DFT results

formula, case, theory, remark, quadrupole coupling C_Q of ⁶⁷Zn [MHz], field-gradient asymmetry η
amorphous InGaZnO4, "Zn atom (bonded to 4 O; 3.65 Å from the defect) at interstitial H (charge -1; as H on metal; nearest metals In at 1.7 Å, Ga at 2.4 Å, In at 2.6 Å, In at 3.1 Å and In at 3.2 Å)", DFT (r2SCAN), such values missed their lab check; a learned potential made the glass; usually not the lowest form at this charge, 19.8, 0.45